compound; space group; case; experimental value; method; result
Ga4Bi3As; P-43m; -; -; r²SCAN+rVV10; "crystal density 7.00 g/cm^3; energy relative to competing phases 47 meV/atom; atomisation energy per atom 2.92 eV atom⁻¹; electronic density of states at the Fermi level N(EF) 0.03 per eV per atom"
Cd2Mn3O8; C2/m; -; -; r2SCAN; "crystal density 5.90 g/cm^3; energy relative to competing phases -39 meV/atom; atomisation energy per atom 4.51 eV atom⁻¹"
RbAgFeF6; Imma; -; -; r²SCAN+U; crystal density 4.14 g/cm^3
La2Fe3CoGe4; C222; -; -; r2SCAN; "crystal density 7.28 g/cm^3; atomisation energy per atom 4.67 eV atom⁻¹; electronic density of states at the Fermi level N(EF) 0.424 per eV per atom"
AgNiF3; Pnma; -; -; r²SCAN+U; "crystal density 6.11 g/cm^3; energy relative to competing phases -8 meV/atom"
Ni3VO5; P-1; -; -; r²SCAN+U; "crystal density 5.67 g/cm^3; energy relative to competing phases 82 meV/atom"
SnMoN; P-1; -; -; r²SCAN+rVV10; "crystal density 6.59 g/cm^3; energy relative to competing phases 91 meV/atom; atomisation energy per atom 5.07 eV atom⁻¹; electronic density of states at the Fermi level N(EF) 0.28 per eV per atom"
Zn3InGaN4; Pm; -; -; r2SCAN; "crystal density 6.49 g/cm^3; energy relative to competing phases 32 meV/atom; atomisation energy per atom 3.35 eV atom⁻¹; electronic density of states at the Fermi level N(EF) 0.02 per eV per atom"
FeScSe3; C2/m; -; -; r²SCAN+rVV10; "crystal density 4.62 g/cm^3; energy relative to competing phases 77 meV/atom; atomisation energy per atom 4.55 eV atom⁻¹"
MgInAsTe; Pmn2_1; -; -; r²SCAN+rVV10; "crystal density 4.64 g/cm^3; energy relative to competing phases 40 meV/atom; atomisation energy per atom 3.16 eV atom⁻¹"
BaHf5Sn3; Cmcm; -; -; r2SCAN; "crystal density 9.39 g/cm^3; energy relative to competing phases 240 meV/atom; atomisation energy per atom 5.06 eV atom⁻¹; electronic density of states at the Fermi level N(EF) 0.69 per eV per atom"
Ti2RuO6; I4_1/amd; -; -; r2SCAN; "crystal density 4.65 g/cm^3; energy relative to competing phases 109 meV/atom; atomisation energy per atom 6.14 eV atom⁻¹; electronic density of states at the Fermi level N(EF) 0.22 per eV per atom"
Y2MgZrSe6; Fdd2; spin-paired calculation; -; r²SCAN+rVV10; "crystal density 4.87 g/cm^3; atomisation energy per atom 5.08 eV atom⁻¹"
ordered ZnSn0.5Ge0.5P2; I-4; -; -; r2SCAN; "crystal density 4.36 g/cm^3; energy relative to competing phases 7 meV/atom; atomisation energy per atom 3.23 eV atom⁻¹"
indium sulfide; Immm; -; In2S3 (I41/amd): density 4.63 g/cm³, cohesive energy 3.45 eV per atom (heats of formation); r²SCAN+rVV10; "crystal density 4.75 g/cm^3; atomisation energy per atom 3.59 eV atom⁻¹"
TiTaCr; P3m1; -; -; r2SCAN; "crystal density 10.00 g/cm^3; energy relative to competing phases 84 meV/atom; atomisation energy per atom 5.30 eV atom⁻¹; electronic density of states at the Fermi level N(EF) 0.93 per eV per atom"
Au2ZrOSe4; P63/mmc; -; -; r²SCAN+rVV10; "crystal density 8.72 g/cm^3; energy relative to competing phases 285 meV/atom; atomisation energy per atom 4.19 eV atom⁻¹; electronic density of states at the Fermi level N(EF) 0.20 per eV per atom"
CrRhSn2; P2_1; -; -; r2SCAN; "crystal density 8.98 g/cm^3; energy relative to competing phases 197 meV/atom; atomisation energy per atom 3.97 eV atom⁻¹; electronic density of states at the Fermi level N(EF) 0.28 per eV per atom"
La2AlSe5; P1; -; -; r²SCAN+rVV10; "crystal density 5.53 g/cm^3; energy relative to competing phases 38 meV/atom; atomisation energy per atom 5.00 eV atom⁻¹"
La2Nb3Sn5; Fmmm; spin-paired calculation; -; r2SCAN; "crystal density 7.57 g/cm^3; atomisation energy per atom 4.83 eV atom⁻¹; electronic density of states at the Fermi level N(EF) 0.535 per eV per atom"
Mn3CoGa2; Cmmm; -; -; r2SCAN; "crystal density 7.37 g/cm^3; energy relative to competing phases 15 meV/atom; atomisation energy per atom 3.60 eV atom⁻¹; electronic density of states at the Fermi level N(EF) 0.32 per eV per atom"
TiRu2O6; P4_2/mnm; -; -; r2SCAN; "crystal density 6.05 g/cm^3; energy relative to competing phases 41 meV/atom; atomisation energy per atom 5.68 eV atom⁻¹"
HfSbPS6; P-1; -; -; r²SCAN+rVV10; "crystal density 3.74 g/cm^3; atomisation energy per atom 4.25 eV atom⁻¹"
Mg7MnV6O14; R-3; -; -; r²SCAN+U; "crystal density 4.60 g/cm^3; energy relative to competing phases 13 meV/atom"
Pd12GeSi5; P-62m; -; -; PBEsol; "crystal density 9.81 g/cm^3; energy relative to competing phases 1 meV/atom; electronic density of states at the Fermi level N(EF) 0.18 per eV per atom"
Mn4Fe3Sb3; I4/mmm; -; -; r²SCAN+rVV10; "crystal density 7.73 g/cm^3; energy relative to competing phases 171 meV/atom; atomisation energy per atom 3.68 eV atom⁻¹; electronic density of states at the Fermi level N(EF) 0.45 per eV per atom"
ordered ZnZr0.5Ti0.5Te3; Pm; -; -; r²SCAN+rVV10; "crystal density 5.90 g/cm^3; energy relative to competing phases 43 meV/atom; atomisation energy per atom 3.67 eV atom⁻¹; electronic density of states at the Fermi level N(EF) 0.18 per eV per atom"
FeBeSi2; Fm-3m; -; -; r2SCAN; "crystal density 4.91 g/cm^3; energy relative to competing phases 438 meV/atom; atomisation energy per atom 4.23 eV atom⁻¹; electronic density of states at the Fermi level N(EF) 0.26 per eV per atom"
MgMnFeS3; Cc; -; -; r²SCAN+rVV10; "crystal density 3.06 g/cm^3; energy relative to competing phases 60 meV/atom; atomisation energy per atom 4.29 eV atom⁻¹"
cesium tetraiodoferrate(III); Pnma; -; -; r²SCAN+U+rVV10; "crystal density 4.22 g/cm^3; energy relative to competing phases 49 meV/atom"
MgTaNb2S6; C222_1; spin-paired calculation; -; r²SCAN+rVV10; "crystal density 5.21 g/cm^3; atomisation energy per atom 5.63 eV atom⁻¹; electronic density of states at the Fermi level N(EF) 0.339 per eV per atom"
La3Th4Ga3; P2_1/m; -; -; r2SCAN; "crystal density 8.73 g/cm^3; energy relative to competing phases 51 meV/atom; atomisation energy per atom 4.77 eV atom⁻¹; electronic density of states at the Fermi level N(EF) 0.98 per eV per atom"